DFT results

Q: What does ωB97M-V//ωB97X-D3(BJ) give for the gas-phase dissociation SeMeCl⁺ → SeMe + Cl⁺ (remark: not checked against measurements)?
A: The dissociation energy at 0 K is 6.84 eV.

Q: What does ωB97M-V//ωB97X-D3(BJ) give for the gas-phase dissociation RuH2(CO)3⁻ → RuH(CO)3⁻ + H (remark: not checked against measurements)?
A: The dissociation energy at 0 K is 2.47 eV.

Task: estimate the ωB97M-V//ωB97X-D3(BJ) result for the gas-phase unimolecular decomposition of the TiCl₂(NH₂) cation to TiCl(NH₂) + Cl⁺ (remark: not checked against measurements).
Answer: dissociation energy at 0 K 9.50 eV

Q: What does ωB97M-V//ωB97X-D3(BJ) give for the gas-phase dissociation SnCpCl3⁻ → SnCpCl2 + Cl⁻ (remark: not checked against measurements)?
A: The dissociation energy at 0 K is 2.08 eV.

Q: What does ωB97M-V//ωB97X-D3(BJ) give for the gas-phase dissociation WOCl4(NHMe2)⁺ (in loosely held pieces) → WOCl4 + HNMe2⁺ (remark: not checked against measurements)?
A: The dissociation energy at 0 K is 0.48 eV.

Q: What does ωB97M-V//ωB97X-D3(BJ) give for MoCl₅(NH₂)⁻(g) → MoCl₄(NH₂)⁻(g) + Cl(g) (remark: not checked against measurements; far from the other functionals)?
A: The dissociation energy at 0 K is 1.59 eV.

Task: estimate the ωB97M-V//ωB97X-D3(BJ) result for the gas-phase dissociation InMeEt⁻ → InEt + CH3⁻ (remark: not checked against measurements).
Answer: dissociation energy at 0 K 2.38 eV

Q: What does ωB97M-V//ωB97X-D3(BJ) give for the gas-phase dissociation AsF5⁺ (in loosely held pieces) → AsF4 + F⁺ (remark: not checked against measurements)?
A: The dissociation energy at 0 K is 8.05 eV.

Task: estimate the ωB97M-V//ωB97X-D3(BJ) result for the gas-phase dissociation AlH(OMe)⁻ → Al(OMe) + H⁻ (remark: not checked against measurements).
Answer: dissociation energy at 0 K 1.73 eV

Q: What does ωB97M-V//ωB97X-D3(BJ) give for the gas-phase dissociation BiPh2⁺ → BiPh⁺ + Ph (remark: not checked against measurements)?
A: The dissociation energy at 0 K is 2.78 eV.

Q: What does ωB97M-V//ωB97X-D3(BJ) give for the gas-phase dissociation BMe2(OH2)⁺ → BMe2⁺ + H2O (remark: not checked against measurements)?
A: The dissociation energy at 0 K is 1.57 eV.

Task: estimate the ωB97M-V//ωB97X-D3(BJ) result for the gas-phase dissociation Mo(NtBu)2F2⁻ → Mo(NtBu)F2⁻ + NtBu (remark: not checked against measurements).
Answer: dissociation energy at 0 K 4.34 eV

Q: What does ωB97M-V//ωB97X-D3(BJ) give for the gas-phase dissociation APTES⁺ → CH3CH2OSi(O)(OCH2CH3)CH2CH2CH2NH2⁺ (rearranged) + C2H5 (parent molecule: (3-aminopropyl)triethoxysilane) (remark: not checked against measurements)?
A: The dissociation energy at 0 K is 0.10 eV.

Q: What does ωB97M-V//ωB97X-D3(BJ) give for the gas-phase Cl-loss channel [SiHCl₂Br]⁺ → [SiHClBr]⁺ + Cl (remark: not checked against measurements)?
A: The dissociation energy at 0 K is 1.62 eV.

Q: What does ωB97M-V//ωB97X-D3(BJ) give for the gas-phase dissociation Si(allyl)Me3⁺ → Si(allyl)Me2⁺ + CH3 (remark: not checked against measurements)?
A: The dissociation energy at 0 K is 1.52 eV.

Task: estimate the ωB97M-V//ωB97X-D3(BJ) result for SbH₂F⁻(g) → SbH₂⁻(g) + F(g) (remark: not checked against measurements).
Answer: dissociation energy at 0 K 3.35 eV

Task: estimate the ωB97M-V//ωB97X-D3(BJ) result for the gas-phase dissociation BMe3(NH3)⁺ → BMe3 + NH3⁺ (remark: not checked against measurements).
Answer: dissociation energy at 0 K 2.19 eV

Task: estimate the ωB97M-V//ωB97X-D3(BJ) result for SiFI⁻(g) → SiF⁻(g) + I(g) (remark: not checked against measurements).
Answer: dissociation energy at 0 K 3.41 eV

Q: What does ωB97M-V//ωB97X-D3(BJ) give for the gas-phase dissociation AlF3(C2H4)⁻ (rearranged) → AlF2(C2H4) + F⁻ (remark: not checked against measurements)?
A: The dissociation energy at 0 K is 4.25 eV.

Q: What does ωB97M-V//ωB97X-D3(BJ) give for the gas-phase dissociation MoF2Cl⁺ → MoF2 + Cl⁺ (remark: not checked against measurements)?
A: The dissociation energy at 0 K is 7.87 eV.

Task: estimate the ωB97M-V//ωB97X-D3(BJ) result for the gas-phase dissociation InH3(SMe2)⁺ (in loosely held pieces) → InH3⁺ (as loosely held pieces) + Me2S (remark: not checked against measurements; DFT may falsely share the charge between the ion's pieces).
Answer: dissociation energy at 0 K 2.03 eV

Task: estimate the ωB97M-V//ωB97X-D3(BJ) result for the gas-phase dissociation AlCl3(PH3)⁺ (in loosely held pieces) → AlCl3⁺ + PH3 (remark: not checked against measurements; DFT may falsely share the charge between the ion's pieces).
Answer: dissociation energy at 0 K 2.20 eV

Q: What does ωB97M-V//ωB97X-D3(BJ) give for the gas-phase unimolecular decomposition of the SnFBr cation to SnF + Br⁺ (remark: not checked against measurements)?
A: The dissociation energy at 0 K is 5.00 eV.

Q: What does ωB97M-V//ωB97X-D3(BJ) give for the gas-phase dissociation CoCp(NH3)⁻ (in loosely held pieces) → Co(NH3) + Cp⁻ (remark: not checked against measurements; a structure keeps a stray imaginary mode; a ground state's spin is unsure; the ion is at best metastable; a dipole-bound anion wouldn't show in this basis)?
A: The dissociation energy at 0 K is 1.21 eV.